At the GGA-PBEsol level, the (11-20) surface of LiFeN in P63mc (8.8 Å film) (remark: doubtful) shows a surface energy of 1.67 J/m2.

At the PET-OMat-S (machine-learned potential) level, a (100) slab of tetragonal zirconium oxide ZrO2 in P42/nmc, tetragonal (film thickness 7.2 Å) shows a surface energy of 0.91 J/m2. In the lab, ZrO2 (tetragonal, P42/nmc) shows a mean surface energy of 0.9 J/m² (powder, nanostructure, surface enthalpy, nanocrystalline, area from XRD crystallite size, oxide melt solution calorimetry).

At the DFT-LDA level, a two-dimensional crystal of tetragonal copper tin oxide CuSnO2 in P4mm, tetragonal (2 ML) (remark: doubtful) shows a density of states within about 0.2 eV of the Fermi level of 0.424 states/eV per atom.

At the r²SCAN level, a neutral O vacancy (next to 1 Ge, 1 Si and 1 Sn) in Sn2SiGeO8 in Immm (24-atom cell, from the pure elements) shows a formation energy of 4.26 eV.